CaNbWO6 (#7) by r2SCAN+U => energy separation to the next valence band of the same spin 2.29 eV
Cs3Mn4P12O36 (#8) by r2SCAN+U => energy separation to the next valence band of the same spin 0.03 eV, separation of the valence-band edges of the two spin channels 0.14 eV
Ba3MnSn2O9 (P-3m1) by r2SCAN+U => energy separation to the next valence band of the same spin 0.00 eV
C10H10MnN4O10 (#14) by r2SCAN+rVV10 => energy separation to the next valence band of the same spin 0.00 eV, separation of the valence-band edges of the two spin channels 1.96 eV